First-principles data

According to PET-OMat-S (machine-learned potential), trigonal C2Na2Pd (P-3m1) ((0001) biaxial strain, ε = +1%) has a strain energy of 0.769 meV per atom and an average in-plane normal stress (+ tensile, − compressive) of 0.638 GPa.

According to DFT (PBE), tetragonal perovskite barium titanate ((001) biaxial strain, ε = -3.6%) has a strain energy of 19.90 meV per atom and an average in-plane normal stress (+ tensile, − compressive) of -5.107 GPa.

According to MACE-MPA-0 (machine-learned potential), monoclinic AlMn2Sb (P2_1) (-1% strain applied along the [001] axis) has a strain energy of 0.625 meV per atom and a uniaxial stress (tension positive) of -1.342 GPa.

According to DFT (r2SCAN), Ni4SiGe3 (Pmn21) (-1.5% uniaxial strain along [001]) (remark: doubtful) has a strain energy of 1.109 meV per atom.

According to DFT (r2SCAN), Cu4In3Sn (Pmm2) (+2.4% uniaxial strain along [001]) (remark: doubtful) has a strain energy of 3.241 meV per atom.

At the PET-OMAD-S (machine-learned potential) level, monoclinic Ge2N8Si3Sn (Pm) ((001) biaxial strain, ε = +2.4%) shows a strain energy of 11.01 meV per atom and an average in-plane normal stress (+ tensile, − compressive) of 5.287 GPa.

According to DFT (PBEsol), MgZn4CdO6 (P3m1) (+1.6% biaxial strain in the (0001) plane, other dimensions held) (remark: doubtful: it includes the strain energy of another functional's geometry) has a strain energy of 16.17 meV per atom.

At the DFT (PBEsol) level, tetragonal AsIn2Sb (P-4m2) (+3% (001) biaxial strain, out-of-plane dimension fixed) (remark: doubtful) shows a strain energy of 17.20 meV per atom.

According to Tersoff (force field), BC8 carbon (+2.4% (110) biaxial strain, out-of-plane dimension fixed) has a strain energy of 19.35 meV per atom and an average in-plane normal stress (+ tensile, − compressive) of 22.56 GPa.

According to rev-vdW-DF2, monoclinic Bi3SbTe6 (Pm) (-2.4% strain applied along the [100] axis) has a strain energy of 2.883 meV per atom and a uniaxial stress (tension positive) of -1.107 GPa.

At the DFT (PBE) level, an isolated sheet of MoS2Te2W (+2% in-plane biaxial strain) shows a strain energy of 10.32 meV per atom and an average in-plane stress (tensile positive) of 2.526 N/m.

According to PET-MAD-S 1.6 (machine-learned potential), Sc3InN4 (R-3m) (+1.6% biaxial strain in the (0001) plane) has a strain energy of 8.251 meV per atom and an average in-plane normal stress (+ tensile, − compressive) of 6.926 GPa.